Simulation summary

compound, system, method, remark, "initial-state average ICOHP of the back bonds to Al left unbroken, for surface Al that gains 3 added S neighbors [eV]", final-state average ICOHP of the unbroken back bonds to Al of surface Al atoms having 3 added S neighbours [eV]
initially unpassivated aluminum (100) surface with sulfur adsorbed to an areal density of 18.9 atoms/nm², in-plane supercell area: 1.27 nm2, r²SCAN+rVV10, "a rebuilt layer, which a real surface needn't reach; from a provisional projection", -1.55, -1.83